PBE predicts that AlCu2Ti (space group P4mm) has a c13 of 120.7 GPa, a c33 of 128.9 GPa, a c44 of 95.09 GPa, a Poisson's ratio ν_H in the Hill approximation of 0.352, a polycrystalline longitudinal sound velocity of 5.482 km/s and a transverse elastic wave velocity in the polycrystal of 2.620 km/s.
PBEsol predicts that LuTiN2 (space group P4/mmm) has a c13 of 96.69 GPa, a c33 of 526.3 GPa, a c44 of 165.7 GPa, a Poisson's ratio ν_H in the Hill approximation of 0.199, a polycrystalline longitudinal sound velocity of 7.116 km/s and a transverse elastic wave velocity in the polycrystal of 4.362 km/s.